Bi1 Cu1 Sn1 Te3 (010) surface in No. 11, film 8.5 angstroms in thickness by BEEF-vdW -> CBM depth below vacuum 4.1 eV
Tl2ReCl6 in Fm-3m, (111) surface, 22.5 Å film by HSE06 (remark: not the ground state) -> CBM depth below vacuum 4.2 eV
Ag4 Mo1 O8 W1 in No. 216 by HSE06 -> calculated energy band gap 3.5 eV
Al1 Ir1 Mg1 Rh1 in No. 216, neutral Ir antisite on the Mg site, 32-site supercell by PBEsol -> electronic DOS in a window of about ±0.4 eV centered on the Fermi energy 0.379 states/eV per atom
LaCu2 in I41/amd, (100) surface, 11.9 Å film by SG4 -> workfunction 3.1 eV
Co1 Fe1 Mn1 Ni1 (100) surface in No. 119, film 6.9 angstroms in thickness by PBEsol (remark: doubtful) -> workfunction 4.7 eV
Cr1 Mn1 Si1 V1 in No. 216, neutral missing vanadium atom, 32-site supercell by PBEsol -> electronic DOS in a window of about ±0.4 eV centered on the Fermi energy 0.792 states/eV per atom, degree of spin polarisation around EF -33.54 %, total spin magnetic moment of the cell 18.95 μ_B, maximum atom-resolved spin moment 1.723 μ_B
Ca3Zn8In3 in C2/m, Si substituting for In (8-fold site), 1 in 6 by PBEsol -> substitution energy E_sub 0.3 eV
NaAlI4 in I-4, (100) surface, 14.3 Å film by r2SCAN -> calculated lowest direct band-gap energy E_dir 4.419 eV
Hf1 Mg2 O6 Sn1 in No. 146, neutral Hf antisite on the Sn site, 40-atom cell, chemical potentials of the pure elements by r2SCAN+D3(BJ)-ATM -> defect formation enthalpy ΔHf -5.6 eV
Ag1 Ga1 Zn2 in No. 160, In incorporated on the Zn sublattice (site 1 of 2), x_In = 25% by LDA -> electronic DOS in a window of about ±0.4 eV centered on the Fermi energy 0.303 states/eV per atom
Au1 In4 Pd1 Sr2 (010) surface in No. 38, film 4.6 angstroms in thickness by HSE06 -> calculated energy band gap 0.0 eV
Ag1 W6 (110) surface in No. 12, film 8.1 angstroms in thickness by PET-OMat-S (machine-learned potential) -> surface energy 3.0 J m⁻²
La3 O9 Sc2 Y1 in No. 8, N incorporated on the O sublattice (site 3 of 9), 1-in-27 replacement by PBEsol -> total spin magnetic moment of the cell 1 μ_B, maximum atom-resolved spin moment 0.641 μ_B
CrIr2Rh in P4/mmm, neutral Rh vacancy, 32-atom cell by PBEsol (remark: doubtful) -> total spin magnetic moment of the cell 9.533 μ_B
Cr3 Fe1 in No. 166 by OFR2 -> net magnetic moment μ 0.5 Bohr magnetons per atom
RhNiZn2 in P4/mmm by PBEsol -> electronic DOS in a window of about ±0.4 eV centered on the Fermi energy 0.434 states/eV per atom
BaCuAgO2 in C2/c by r2SCAN+rVV10 (remark: doubtful: it includes the strain energy of another functional's geometry) -> formation enthalpy -1.5 eV per atom
Au1 Bi2 Pd3 Sb6 (0001) surface in No. 148, film 7.4 angstroms in thickness by r2SCAN+SOC (remark: doubtful: it includes the strain energy of another functional's geometry) -> surface energy 0.8 J m⁻²
ZrTiB4 in P6/mmm, (11-20) surface, 7.7 Å film by LDA -> electronic DOS in a window of about ±0.2 eV centered on the Fermi energy 0.477 states/eV per atom
Ca1 Cd1 O1 S1 in No. 25 by PBEsol -> average volume per atom 18 Å^3/atom
tantalum hemicarbide (10-10) surface in No. 162, film 7.8 angstroms in thickness by r2SCAN+SOC -> electronic DOS in a window of about ±0.2 eV centered on the Fermi energy 0.528 states/eV per atom
TaNb2 in I4/mmm, (001) surface, 4.9 Å film by r2SCAN -> electronic DOS in a window of about ±0.2 eV centered on the Fermi energy 0.889 states/eV per atom
Mg1 Pb1 Se3 Sn1 in No. 156 by mTASK -> calculated lowest direct band-gap energy E_dir 1.323 eV
Ag2 Ba1 Sn2 in No. 69 by MS-PBEl -> electronic DOS in a window of about ±0.4 eV centered on the Fermi energy 0.387 states/eV per atom
AgGe2As3 in Cc by PBEsol -> average volume per atom 24 Å^3/atom
Ru3FeGa2 in P4/mmm by BEEF-vdW -> electronic DOS in a window of about ±0.4 eV centered on the Fermi energy 0.782 states/eV per atom, maximum atom-resolved spin moment 2.431 μ_B
Ir1 O4 Ti1 in No. 31, neutral missing O atom (next to 2 Ir and 1 Ti), 48-atom cell, chemical potentials of the pure elements by HSE06 (remark: doubtful: it includes the strain energy of another functional's geometry) -> defect formation enthalpy ΔHf 3.4 eV
BaLaFeO4 in I4mm, (100) surface, 3.8 Å film by HSE06 -> ionisation energy 5.3 eV
Bi1 Mg5 in No. 155 by r2SCAN+D3(BJ)-ATM (remark: doubtful: it includes the strain energy of another functional's geometry) -> formation enthalpy 0.0 eV per atom
C5 Hf6 O1 (010) surface in No. 12, film 4.9 angstroms in thickness by PBEsol -> electronic DOS in a window of about ±0.2 eV centered on the Fermi energy 0.649 states/eV per atom
Ga2 I6 Sn1 in No. 146, nanosheet, 2-layer slab by GLLB-SC -> mh* (harmonic average over directions) 6.334 mₑ